Simulation summary

Task: estimate the r2SCAN+rVV10 result for S3 Se3 Te2 Ti4 [P3m1].
Answer: ΔE_f -1.29 eV/atom